DFT results

Task: estimate the PBEsol on HSE06 geometries result for the vacancy-gallium pair (V_Al–Ga_Al) in corundum (alumina) (charge 0, spin 3/2, about C1 symmetry, nucleus: O with 3 Al at 1.87 to 1.94 Å, 3.23 Å from the atom with the most spin) (remark: a state with opposed spins is lower; the ground state is unsure).
Answer: a_iso(¹⁷O) -8.79 MHz, ¹⁷O anisotropic HFCC A_aniso (A∥ = A_iso + 2A_aniso) -30.4 MHz, electric quadrupole interaction constant eQV_zz/h of O-17 -8.78 MHz and net unpaired spin inside the atomic Voronoi polyhedron 0.595 electrons

Q: What does r2SCAN+rVV10 give for the etch step CCl4(g) → CCl3 (on 2 Mg) + Cl (on 2 Mg), where the CCl3 is held only through its Cl, with no bond from its C to the surface (CCl4 breaking its C-Cl bond) on clean MgO(100) (simulation cell of 1.41 nm²) (remark: a far lower form of the product probably exists)?
A: The Δμ⊥ per cell (initial surface → adsorbed products, outward positive) is -0.22 e Å.

Task: estimate the r2SCAN+rVV10 result for the band of the rock of CH3 bonded to C (mixed with the N-C stretch of CH2 bonded to C and N; C-C stretch of CH3 bonded to C; the 2nd highest in wavenumber of 3 such; one mode per cell) at the reacting site before the step O-H* + O-Hf(NEtMe)3* → (O)2Hf(NEtMe)2* + HNEtMe (earlier: Hf(NEtMe)4 binds at O-H and loses NEtMe as HNEtMe) on amorphous SiO2 with 4.1 OH per nm² (1.5 nm² cell) (remark: not checked against measurements; one small patch, and a learned potential made the glass).
Answer: IR intensity per cell with the field normal to the surface 0.5 km/mol

Task: estimate the harmonic transition-state theory on rev-vdW-DF2 result for the reaction CH3CH2I* → C2H5* + I* on Ru(0001) precovered with 1.9 (Cp) per nm² (1.59 nm² cell) (remark: this method missed its lab check on clean surfaces' barriers; further bonds break past the saddle).
Answer: log10 of the forward rate constant in s⁻¹ at 200 °C 12.4, log10 of the forward rate constant in s⁻¹ at 300 °C 12.5, log10 of the forward rate constant in s⁻¹ at 400 °C 12.6 and log₁₀(k_−1/s⁻¹), reverse step, per site with θ = 1 for each reacting adsorbate, T = 300 °C 0.5

Q: What does RPBE give for interstitial fluorine (F) at the metastable coincident interface between Ta-terminated WC-type TaN(0001) and Al-terminated θ-CuAl2(001) (one impurity atom per 1.08 nm², near-coincidence match of 3:15 surface cells, in-plane rotation 15°, misfit accommodated by straining TaN 0.1% and -3.7%) (remark: the same calculation in r2SCAN missed its lab check; an idealized interface, with no sites tried inside the TaN; the clean interface may be only metastable; the fracture surfaces are metastable; the conductor would break within itself first)?
A: The Rice-Wang strengthening energy per solute atom (positive = strengthening, negative = embrittling), solute remaining on the CuAl2 surface is -1.14 eV.

Q: What does DFT (r2SCAN) give for a Ga atom (with a share of the trapped electrons; neighbours O at 1.89, 1.94 and 2.01 Å; nearest metal Zn at 2.47 Å; 1.8 Å from the defect) at an O vacancy holding one H (charge -1; as H on metal; the missing O was bonded to 1 In, 1 Ga and 1 Zn; nearest metals Zn at 1.5 Å, Ga at 1.8 Å, In at 2.0 Å, Ga at 2.7 Å and Zn at 3.5 Å) in amorphous InGaZnO_x (In/Ga/Zn molar ratio 2/1/1) (remark: a learned potential made the glass; the structure isn't a minimum in HSE06; it may ionize in a larger cell; metals trap two of the electrons, and in HSE06 such forms are almost never as stable as charge +1)?
A: The number of s electrons gained within the atom's sphere on introducing the defect is 0.13.

Task: estimate the rev-vdW-DF2 result for Al(CH3)F/NiAl(100) (Al-terminated) (remark: this method missed its lab check).
Answer: formation energy ΔEf with respect to solid aluminum and gaseous CH4, HF and H2 -2.31 eV

Q: What does HISS give for Sb on Y's site in cubic Y2O3 [Ia-3] (on the Y site with 6 O neighbours at a mean 2.28 Å, net spin 1 μB at charge -1 and 0 μB at charge -2) (remark: one charge is never the lowest (negative U); the host also self-traps holes; such values missed their lab check)?
A: The emission linewidth at 0 K for hole capture by the -2 charge state is 0.47 eV.

Q: What does optB88-vdW//rev-vdW-DF2 give for the reaction Ir(cod)(Cp)* + O* → Ir(cyclo[CCHCHCHCH])(cod)* + OH* on Ir(100) (cod: 1,5-cyclooctadiene) (remark: this method puts whole depositions too far uphill; an adsorbate's ring lies on the surface, and has nearly left its metal)?
A: The ΔE_rxn (species adsorbed separately) is -3.63 eV.

Q: What does RPBE//rev-vdW-DF2 give for Si2H6/PtSi(011) (b < a < c setting, Si-terminated) with 15.8 Si/nm² preadsorbed (in-plane cell area 1.58 nm²) (remark: the same calculation in rev-vdW-DF2 missed its lab check on clean surfaces; the search may have missed a lower arrangement of the layer)?
A: The surface binding energy of the adsorbate, Eb (negative if bound) is 0.23 eV and the change in adsorption energy relative to the clean surface (positive = weaker binding) is 0.01 eV.

Task: estimate the r2SCAN molecular dynamics result for a recoiling Te atom in antimony telluride (tetradymite structure, site with 6 Sb neighbours, 140 atoms, T = 0 K, r2SCAN+rVV10 lattice, knock-on along [0.66 -1 0.34 -0.02] at 48° to the closest bond direction, path passing 0.9 Å from the Te atom 4.2 Å ahead, one run, E_PKA = 15.7 eV).
Answer: E_pot(t = 7.51 fs) − E_pot(perfect crystal) 0.28 eV, E_pot(t = 12.18 fs) − E_pot(perfect crystal) 0.74 eV, E_pot(t = 16.94 fs) − E_pot(perfect crystal) 1.44 eV, E_pot(t = 24.33 fs) − E_pot(perfect crystal) 2.90 eV, E_pot(t = 35.02 fs) − E_pot(perfect crystal) 5.18 eV and E_pot(t = 54.33 fs) − E_pot(perfect crystal) 7.67 eV

Q: What does hybrid DFT (HSE06) give for tungsten substituting for silicon in beta-silicon carbide (defect charge +1, spin magnetic moment 1 μB) (remark: from a small supercell, whose images affect the defect strongly)?
A: The W–C distance to the 4 nearest C neighbors is 1.98 angstrom.

Task: estimate the HSE06 on r2SCAN geometries result for an O atom (bonded to 1 In, 2 Ga and 1 Zn; 2.83 Å from the defect) at an O vacancy (charge +2; the missing O was bonded to 2 Ga and 1 Zn; nearest metals Ga at 2.1 Å, Ga at 2.4 Å, Ga at 2.8 Å, Ga at 3.0 Å and Zn at 3.2 Å) in amorphous InGaZnO_x (In/Ga/Zn molar ratio 1/4/1) (remark: such values missed their lab check; a learned potential made the glass).
Answer: ¹⁷O quadrupolar coupling constant C_Q -2.85 MHz

Q: What does LAK on r2SCAN geometries give for an In atom (bonded to 5 O; 3.48 Å from the defect) at interstitial H (charge -1; as a hydroxyl; nearest metals In at 2.4 Å, In at 2.6 Å, In at 2.8 Å, In at 2.8 Å and In at 3.5 Å) in amorphous In-Ga oxide (In:Ga = 3:1) (remark: such values missed their lab check, which had only other elements; a learned potential made the glass; it may ionize in a larger cell; metals trap two of the electrons, and in HSE06 such forms are almost never as stable as charge +1; includes a lasting rearrangement of the glass)?
A: The ¹¹⁵In quadrupolar coupling constant C_Q is 231 MHz.

Task: estimate the r2SCAN on HSE06 geometries result for tellurium substituting for oxygen in baddeleyite (zirconia) (charge -1, spin 1/2, on the O site with 3 Zr at a mean 2.09 Å, about C1 symmetry, nucleus: Zr with 7 O at 2.06 to 2.26 Å, 3.22 Å from the atom with the most spin).
Answer: net unpaired spin inside the atomic Voronoi polyhedron 0.050 electrons

Task: estimate the ωB97X-D3(BJ) result for SiF4 + PH3 → PH2SiF3 + HF (gas-phase protonolysis).
Answer: entropy of reaction at 298 K and 1 bar 17.7 J/(mol K) and reaction zero-point energy change ΔE_ZPE 0.3 kJ/mol

Task: estimate the r2SCAN ΔSCF on r2SCAN+rVV10 geometries result for a surface Hf atom (bonded to 6 O, and to N of the adsorbate; 1.5 Å below the adsorbate-free surface's top heavy atom; one of 2 alike) beside the adsorbed product of the step O-Hf(NEtMe)3* + O → O-Hf(NEtMe)2(NMeCHMe)* + OH (earlier: Hf(NEtMe)4 binds at O-H and loses NEtMe as HNEtMe) on hydroxylated monoclinic HfO2(-111), with 2.3 terminal OH and 2.3 bridging OH per nm² (coverage 0.76 per nm²) (remark: its lab check passed, but had no case like this; the product may have lower forms; less sure for a transition metal in a compound).
Answer: initial-state component of the Hf 4f7/2 binding energy shift with respect to the substrate line 0.05 eV

Task: estimate the DFT (r2SCAN) result for an O atom (bonded to 3 Ga; 2.93 Å from the defect) at an O vacancy holding two H (charge 0; as two H on metals; the missing O was bonded to 2 Ga and 1 Zn; nearest metals Ga at 1.7 Å, Ga at 2.9 Å, Ga at 3.1 Å, Zn at 3.6 Å and Ga at 3.7 Å) in amorphous Ga-Zn mixed oxide with a molar Ga-to-Zn ratio of 1:1 (remark: not checked against measurements; a learned potential made the glass; includes a lasting rearrangement of the glass; with the core hole its sign may differ).
Answer: initial-state O 1s core-level binding energy shift relative to the O average in the defect-free film 0.13 eV and initial-state O 1s core-level binding energy shift relative to the same atom in the defect-free structure -0.22 eV

Q: What does harmonic transition-state theory on rev-vdW-DF2 give for the surface reaction CH3C(O)CHC(CH2)O_ads → CH2C(O)CHC(CH2)O_ads + H_ads on single-crystal Rh(100) (remark: this method missed its lab check on barriers)?
A: The log10 of the forward rate constant in s⁻¹ at 200 °C is 11.3, the log10 of the forward rate constant in s⁻¹ at 300 °C is 11.6, the log10 of the forward rate constant in s⁻¹ at 400 °C is 11.8 and the log₁₀(k_−1/s⁻¹), reverse step, per site with θ = 1 for each reacting adsorbate, T = 300 °C is 6.8.

Task: estimate the r2SCAN with half a core hole result for an O atom (neighbours Ga at 2.00 Å (which has 6 O), Ga at 2.01 Å (5 O), In at 2.09 Å (4 O), In at 2.36 Å (6 O)) in amorphous In-Ga oxide (In:Ga = 1:1) (defect-free, quenched sample 6, 1 eV broadening, energy scale calibrated to ZnO's measured peak) (remark: such values missed their lab check; a learned potential made the glass).
Answer: oxygen K-edge photoabsorption onset (defined by σ reaching 0.25 Mb) 531.70 eV, center of mass of the O K-edge XAS spectrum between 528 and 548 eV 538.65 eV, E_peak (O K-edge XAS, peak 1 of 3) 534.7 eV, energy of the 2nd of 3 peaks in the O K-edge XANES 538.3 eV and energy of the 3rd of 3 peaks in the O K-edge XAS spectrum 541.9 eV

Task: estimate the r2SCAN with HSE06 band edges result for cadmium substituting for zinc in orthorhombic MgO2Zn [Pmc2_1, #26] (ordered compound, μi set to the pure elements) (remark: not checked against measurements).
Answer: energy of defect formation with the Fermi level at the gap centre 1.15 eV and favored charge state for the Fermi level at the gap center 0.00 e

Task: estimate the vdW-DF2 result for Al(111) with adsorbed AsH3 and no other surface species or termination layer (molecularly adsorbed at 0.91 per nm²) (remark: the same calculation in r2SCAN+rVV10 missed its lab check).
Answer: adsorption energy, negative when adsorption is favourable -0.18 eV

Task: estimate the DFT (r2SCAN) result for an O atom (neighbours Ga at 1.85 Å (which has 3 O), Zn at 1.93 Å (4 O), In at 2.11 Å (5 O); 3.3 Å from the defect) at an O vacancy holding one H (charge 0; as H on metal; the missing O was bonded to 2 In, 1 Ga and 1 Zn; nearest metals Zn at 1.9 Å, Ga at 2.0 Å, In at 2.5 Å, In at 3.0 Å and In at 3.6 Å) in amorphous InGaZnO_x (In/Ga/Zn molar ratio 3/2/1) (remark: not checked against measurements; a learned potential made the glass; it may ionize in a larger cell; this form is never the stable one in HSE06).
Answer: isotropic component of the ¹⁷O hyperfine tensor -107 MHz, principal ¹⁷O hyperfine coupling constant of smallest magnitude -98.0 MHz, oxygen-17 principal hyperfine parameter A of intermediate magnitude -98.0 MHz and largest-magnitude principal value of the ¹⁷O hyperfine tensor -126 MHz

Task: estimate the DFT (r2SCAN) result for an O atom (bonded to 3 Ga; 2.57 Å from the defect) at an O vacancy holding one H (charge +1; as H on metal; the missing O was bonded to 3 Ga; nearest metals Ga at 1.8 Å, Ga at 2.0 Å, Ga at 2.1 Å, Ga at 3.1 Å and Ga at 3.6 Å) in amorphous In-Ga mixed oxide with a molar In-to-Ga ratio of 1:5 (remark: not checked against measurements; a learned potential made the glass; without the cell's charged background, about 0.2 eV higher per unit of positive charge; with the core hole its sign may differ).
Answer: initial-state O 1s core-level binding energy shift relative to the O average in the defect-free film -0.04 eV and initial-state O 1s core-level binding energy shift relative to the same atom in the defect-free structure -0.12 eV